DFT results

PBE0-D3(BJ)/SMD//B3LYP-D4 gives the cleavage of the Si-H bond of SiH(GeH3)2-H (a cluster model of SiGe) by HF2⁻ with NH4⁺ in aqueous solution (3 further explicit waters, etchant at 1 mol/L, its parts already together, associative path) (remark: this method missed its lab check) a Gibbs free energy of association of the separated reactants into the reactant complex at 25 °C of 24.6 kJ mol⁻¹, a ΔG(separated reactants → TS1) for Si-F formation with 2 H transfers at 25 °C of 73.7 kJ mol⁻¹, a relative Gibbs energy of the intermediate adduct (25 °C, separated reactants taken as zero) of 61.7 kJ mol⁻¹, a free energy of the Si–H cleavage/H-transfer transition state TS2 at 25 °C relative to the reactants at infinite separation of 81.0 kJ mol⁻¹ and a ΔGPC relative to isolated reactants (T = 25 °C) of -23.9 kJ mol⁻¹.

RPBE//r2SCAN+rVV10 predicts that the etch step (*O)2SiF2 + HF(g) + H2O(g) → (*O)SiF3 + *OH + H2O(g) (HF breaking the Si-O back bond, with H2O as the proton's relay; once the site has reacted with 2 HF) on dehydroxylated α-quartz SiO2(0001) with siloxane bridges (1.44 nm² cell) (remark: not checked against measurements; a better way to the gas may need less) has an energy required to desorb the volatile reaction product of 0.24 eV.

vdW-DF2 gives 3MS on a bare Ta(110) slab (coverage 0.81 per nm², intact) (remark: at best metastable, as a reacted form is lower in r2SCAN+rVV10) a closest bonding distance of adsorbate H to surface Ta of 2.09 Å.

DFT-HSE06 predicts that the germanium–vacancy complex (Ge_Y–V_O) in bixbyite yttrium oxide (charge 0, spin 1/2, on the Y site with 6 O at a mean 2.28 Å, about C1 symmetry, nucleus: O with 1 Ge at 1.92 Å and 3 Y at 2.32 to 2.43 Å, 1.92 Å from the atom with the most spin) (remark: this charge is never the stable one) has a PAW-sphere p spin population of the atom of 0.028 electrons.

PBEsol + Boltzmann transport with a constant mean free path gives Co2PdTa4Se12 [C2/m] (r2SCAN structure, axes b < a < c) (remark: the same calculation in r2SCAN missed its lab check; without dispersion, so weakly bound layers or chains may lie too far apart; its Fermi surface is small, so slight doping could change this greatly; may not be converged; so anisotropic that a polycrystal's value can lie far from the mean; numerically unsure, as it hardly conducts in one direction) an apparent carrier concentration from the magnitude of the mean Hall coefficient at 295 K of 0.0467 ×10²² cm⁻³.

RPBE at r2SCAN's lattice gives the boron–yttrium complex (B_Al–Y_Al) in wurtzite aluminum nitride (charge 0, Cs symmetry, local vibrational mode: the 2nd highest of 3) (remark: may lie within the host's longitudinal optical band) a harmonic vibrational wavenumber of 934 1/cm.

HSE06 on r2SCAN geometries predicts that an O atom (neighbours Zn at 2.15 Å (which has 4 O), In at 2.15 Å (6 O), In at 2.17 Å (5 O), In at 2.31 Å (3 O), Zn at 2.39 Å (5 O); 4.4 Å from the defect) at an O vacancy holding one H (charge 0; as H on metal; the missing O was bonded to 1 In, 1 Ga and 1 Zn; nearest metals Ga at 2.0 Å, In at 2.1 Å, Zn at 2.5 Å, Zn at 3.3 Å and Zn at 3.7 Å) in a-InGaZnO (In:Ga:Zn = 5:1:6) (remark: not checked against measurements; a learned potential made the glass; it may ionize in a larger cell; this form is never the stable one in HSE06) has an A_iso(¹⁷O) of -49.6 MHz, a ¹⁷O HFC tensor principal value of least magnitude of -37.6 MHz, an oxygen-17 principal hyperfine parameter A of intermediate magnitude of -37.9 MHz and a largest-magnitude ¹⁷O A-tensor principal component of -73.1 MHz.

ωB97M-V//ωB97X-D3(BJ) predicts that the HfHF3···H2 precursor complex on the gas-phase protolysis pathway to HfH2F2 + HF (singlet) (remark: not checked against measurements) has a relative enthalpy ΔH at 298 K (isolated reactants taken as zero) of -2.5 kJ mol⁻¹.

r2SCAN+rVV10 gives the short-circuited MoN/wz-Al0.86Sc0.14N/MoN heterostructure (N-terminated electrodes, all layers (0001)-oriented) (8 cation planes thick, ordered alloy with zigzag chains of the rarer cation, NiAs-type MoN strained to fit the film, abrupt single-domain model) (remark: not checked against measurements; an electrode reconstructed) a normalized out-of-plane polarization P/P_bulk in the middle of the film of 102 %.

LAK on r2SCAN geometries predicts that InGaZnO4 (R3m) with [Nb_Ga] = 4.9×10²⁰ cm⁻³ (4% of all Ga sites) (crystal with Ga and Zn in separate layers, periodic array of neutral dopants, at the undoped r2SCAN lattice, site symmetry m, no spin-orbit coupling) (remark: not checked against measurements) has an εF − εc for rigid undoped-host bands at matched electron concentration of 1.107 eV and a rigid-band DOS at EF of the host at the same n-type carrier concentration of 1.7e+21 per eV per cm³.

r2SCAN+rVV10 with HSE06 band edges predicts that tellurium at the sulfur position (Te_S) in CdI2-type hafnium disulfide (in the growth that favours it most, with chemical potentials relative to the elements of -0.03 eV for Te and -1.27 eV for S) (remark: not checked against measurements) has a ΔEf(q = +1) with the Fermi energy at the VBM of 0.07 eV, a ΔEf(q = 0) with the Fermi energy at the VBM of 0.20 eV and a defect formation energy at mid-gap of 0.20 eV.

DFT-PBEsol gives RP-phase Sr4Ti3O10 with 4 Pb_Sr per 2 f.u. (lowest arrangement found, stress-free, space group P1) (remark: not checked against measurements) a calculated Eg of 1.96 eV.

DFT-HSE06 gives interstitial O near the interface of amorphous HfO2 on amorphous InGa3Zn2O8 (0.7 Å into the amorphous HfO2 from interface 1, bonded to 2 O at charge +2, bonded to 2 Hf + 2 Zn at charge -2) (remark: one site in one model; includes a wider rearrangement of the stack; not converged with the cell's size; this method missed its lab check; includes rebonding) a vertical transition level relative to the a-InGa3Zn2O8 valence band maximum, q = +1 → 0 of 3.94 eV, a reorganisation energy released in charge state 0 after vertical charge transition from +1 of 2.63 eV and a configuration coordinate displacement ΔQ for the +1/0 transition of 25.6 amu^½ Å.

PBEsol on HSE06 geometries gives Sc on Hf's site next to Zr on Hf's site in HfO2 [Pca21] (charge 0, spin 1/2, about C1 symmetry, nucleus: Sc with 7 O at 2.11 to 2.30 Å, part of the defect, 2.16 Å from the atom with the most spin) (remark: transition-metal guests' couplings missed their lab check; the electron may be partly the host's own) an isotropic ⁴⁵Sc hyperfine coupling constant A_iso of -10.1 MHz and an axial anisotropic part b of the scandium-45 hyperfine tensor (A∥ = a + 2b) of -0.30 MHz.

ωB97M-V/SMD//B3LYP-D4 gives the aqueous cleavage of the Si-H bond of Si(GeH3)3-H (a cluster model of SiGe) by acid hydrolysis with H3O⁺ (3 further explicit waters, etchant at 1 mol/L, direct path with no adduct) (remark: this method missed its lab check; probably too high, as the hydronium must stay beside the bond) a ΔG‡ at 25 °C (maximum rise in G from the reactants or any prior minimum) of 141.1 kJ mol⁻¹, a log10(k_Eyring/s⁻¹) per bond at 25 °C with 1 mol/L etchant of -11.9 and a log_10 of the per-bond second-order Eyring rate constant (M⁻¹ s⁻¹) at 25 °C in the dilute limit of -11.9.

DFT-r2SCAN predicts that the magnesium–phosphorus complex (Mg_Si–P_C) in 4H-silicon carbide [#186] (4H polytype, charge -1, on the C site with 4 Si at 1.89 Å and the Si site with 4 C at 1.88 to 1.89 Å) (remark: such values missed their lab check; the frozen core may make Si's shifts 10 to 20% too large) has an initial-state Si 2p core-level binding-energy shift relative to the perfect crystal, averaged over 3 atoms 2.8 Å from the defect center of -0.38 eV, an initial-state Si 2p core-level binding-energy shift relative to the perfect crystal, averaged over 3 atoms 3.2 Å from the defect center of -0.62 eV and an initial-state Si 2p core-level binding-energy shift relative to the perfect crystal, averaged over 3 atoms 3.7 Å from the defect center of -0.61 eV.